First-principles data

Q: What does PBE give for WCO (space group C2/m, monoclinic)?
A: The density of states within about 0.2 eV of the Fermi level is 0.383 states/eV per atom.

Q: What does PET-OMat-S (machine-learned potential) give for KGdIr2S6 (space group P4/mmm, tetragonal) (remark: without LO-TO splitting)?
A: The top optical phonon is 509 cm-1.

Task: estimate the PBEsol result for NbMoN2 (space group P-3m1, trigonal).
Answer: density of states within about 0.2 eV of the Fermi level 0.386 states/eV per atom

Q: What does r²SCAN+SOC give for ThGa12 (space group Fm-3m, cubic)?
A: The energy of formation is 0.03 eV/atom.

Q: What does HSE06 give for a nanosheet of Bi2Te2S (+3.6% uniaxial strain along a shortest lattice vector)?
A: The electron affinity is 4.71 eV.

Q: What does PBE give for SrMgF4 (space group Cmc21) (-2% biaxial strain in the (001) plane) (remark: doubtful)?
A: The hole mass (harmonic mean over directions) is 6.551 m_e.

Q: What does PBEsol give for Ge2STe (space group Cm)?
A: The volume is 22.8 Å³/atom.

Q: What does rev-vdW-DF2 give for Mn2PCl (space group P3m1, trigonal)?
A: The mean Fermi velocity is 1.566 10⁵ m/s and the largest spin moment on one atom is 3.450 μB.

Q: What does PBE give for Sc2O2Te (space group I4/mmm, tetragonal)?
A: The volume is 16.4 Å³/atom.

Q: What does LDA give for GeSi2O6 (space group C2, monoclinic) (+1.6% uniaxial strain along [001])?
A: The mean electron mass is 0.59 m_e.

Q: What does r2SCAN give for Pb9Si7 (space group Cm, monoclinic)?
A: The mean distance from the Pb site to its 4 nearest neighbours is 2.788 Å.

Task: estimate the RPBE result for GeSb2Se4 (space group I-4m2, tetragonal).
Answer: lowest optical phonon at the zone centre (negative if imaginary) -127.9 cm⁻¹

Q: What does LDA give for Ce3Al (space group Pm-3m, cubic)?
A: The energy of formation is -0.09 eV/atom.
In experiments on Ce3Al (P63/mmc), the formation enthalpy is -22 kcal/mol, or -0.239 eV/atom (298 K).

Q: What does PBE give for In2PSb (space group P-4m2)?
A: The lowest optical phonon at the zone centre (negative if imaginary) is 48.90 cm⁻¹.

Q: What does HSE06 give for LiPSe2 (space group Cm, monoclinic)?
A: The calculated band gap is 0.53 eV.

Task: estimate the PBEsol result for W3MoO12 (space group P4mm) (+1% biaxial strain in the (001) plane).
Answer: lattice constant a 5.374 Å, lattice constant c 7.814 Å, density 6.178 g/cm³, mean distance to the nearest neighbour 1.837 Å, shortest distance from W to its first shell of neighbours 1.759 Å and longest distance from W to its first shell of neighbours 1.917 Å